InGaZnO4 (amorphous, low density, 5.24 g/cm³), 10 non-hydroxyl O atoms (those within 4 Å of the defect) at interstitial H (charge -1; as a hydroxyl; nearest metals Zn at 2.4 Å, Zn at 2.4 Å, Ga at 2.7 Å, In at 3.0 Å and Zn at 3.4 Å); r2SCAN (remark: not checked against measurements; a learned potential made the glass; metals trap two of the electrons, and in HSE06 such forms are almost never as stable as charge +1; includes a lasting rearrangement of the glass; without the cell's charged background, about 0.2 eV higher per unit of positive charge); initial-state ⟨EB(defect) − EB(no defect)⟩ for the O 1s level of the same atoms: -0.24 eV
amorphous SiO2 slab terminated by 4.1 F per nm², reaction HfCl4 → HfCl3* + Cl* (opening one of the surface's Si-O bonds), 1.45 nm² cell; HSE06-D3(BJ)//r²SCAN+rVV10 (remark: not checked against measurements; one patch of a glass that a learned potential made; the slab has a lower form); reaction energy with the products still adsorbed, referenced to the separated reactants: -0.78 eV